amorphous Al2O3 with 7.2 OH/nm², reaction O-H* + GaCl3 → O-GaCl2* + HCl at a full inhibitor layer of aniline (bound by aniline + OH* → C6H6N* + H2O; 4.5 per nm²), less one molecule per cell,, 1.11 nm² cell by HSE06-D3(BJ)//r2SCAN+rVV10 (remark: not checked against measurements; one patch of a glass that a learned potential made; the slab has a lower form) -> transition-state energy (relative to the separated reactants) -0.43 eV, activation barrier (from the adsorbed state) 0.82 eV, shift of the transition-state energy by the inhibitor (inhibited less uninhibited surface, each at its best site) 0.56 eV, reaction energy (from the separated reactants to the adsorbed products) -0.81 eV, reaction energy (from the separated reactants to the separated products) -0.39 eV
clean Cu(111) surface, reaction Ru(dmpd)2 → Ru(dmpd)* + dmpd* (Ru(dmpd)2 = bis(2,4-dimethylpentadienyl)ruthenium) at a full inhibitor layer of butanethiol (bound by BuSH → C4H9S* + ½ H2; 6.1 per nm²), 1.48 nm² cell by r2SCAN+rVV10 (remark: not checked against measurements; a surface atom is drawn up, over an unknown barrier; from a constrained structure, not a true saddle) -> transition-state energy (relative to the separated reactants) 4.12 eV, activation barrier (from the adsorbed state) 4.54 eV, shift of the transition-state energy by the inhibitor (inhibited less uninhibited surface, each at its best site) 3.83 eV